Computed values

HSE06 gives Zn migration by the vacancy mechanism in BN [F-43m] (path: the lowest for long-range travel, on B's site, paired with a vacancy of B, charge -4) (remark: the pair may not be bound; not checked against measurements) a ΔP_min, lowest principal value of the transition-state elastic dipole tensor less the orientational average of the ground-state one (P > 0 for expansion) of -8.9 eV, an intermediate principal value of the saddle-point elastic dipole tensor relative to the orientation-averaged ground state (positive = expansive) of -2.7 eV and a highest principal value of the activation elastic dipole tensor (saddle point minus orientation-averaged ground state, positive for expansion) of 15.5 eV.
r²SCAN predicts that chlorine diffusing interstitially in sinoite (disilicon dinitride oxide) (path: the lowest for long-range travel along one line, charge +1) (remark: not checked against measurements) has a ΔP_min, lowest principal value of the transition-state elastic dipole tensor less the orientational average of the ground-state one (P > 0 for expansion) of -6.4 eV, an intermediate principal value of the saddle-point elastic dipole tensor relative to the orientation-averaged ground state (positive = expansive) of -0.1 eV and a highest principal value of the activation elastic dipole tensor (saddle point minus orientation-averaged ground state, positive for expansion) of 3.6 eV.